crystal, space group, system, measured, theory, remark, formation energy [eV per atom]
intermetallic Li₅Mg, P6̄2m, -, -, RPBE, doubtful: it includes the strain energy of another functional's geometry, -0.02
Si₂CGe, R3m, -, -, LDA, doubtful: it includes the strain energy of another functional's geometry, 0.32
LiPO₂H₂, C2/m, "2D sheet, 1 monolayer", -, PBE+D3(BJ), -, -1.36
Bi₅SbTe₃Se₆, -, 2D sheet, -, PET-OMat-S (machine-learned potential), -, -0.30
NbW₃S₅Te₃, Cm, -, -, LDA, doubtful: it includes the strain energy of another functional's geometry, -0.73
ordered Hg₀.₅Zn₀.₅Se, P3m1, -, -, r2SCAN, -, -0.51
hafnium orthosilicate, C2, -, "HfSiO4 (hafnon (zircon structure), I41/amd): formation enthalpy = -2050.6 kJ/mol, or -3.5422 eV/atom (298 K, drop solution calorimetry)", MS2, doubtful: it includes the strain energy of another functional's geometry, -3.10
sodium lithium rhenium oxide NaLi₄ReO₆, C2, -, -, PBEsol, -, -1.95
niobium tin sulfide NbSnS₄, P2/m, "2D sheet, 1 monolayer", -, PET-MAD-S 1.6 (machine-learned potential), doubtful: it includes the strain energy of another functional's geometry, -0.79
BiGaCS, R3m, -, -, PBE+D3(BJ), -, 0.17
ordered PtGe₀.₅Si₀.₅, Pmn2₁, -, -, PET-OMat-S (machine-learned potential), -, -0.56
BeSiP₂, R3m, -, -, PBEsol, -, -0.31